DFT results

1. orthorhombic MgSiN2 (Pna21, No. 33), carriers: electrons: HSE06 hybrid DFT least vertical distance from the electrons' band to the next, near its edge, in HSE06, up to 5 eV 1.07 eV